DFT results

At the optB88-vdW on rev-vdW-DF2 geometries level, an ordered monolayer of the thiol C4H10S (R-SH → RS* + ½ H2, R = butyl) on adsorbate-free Co(0001) surface (3.81 molecules per square nanometre, with 1 in the computational cell) (remark: this kind of calculation missed its lab check; such changes were mostly too negative; noisy by about 0.05 eV) shows a ΔWF upon coating of -1.84 eV.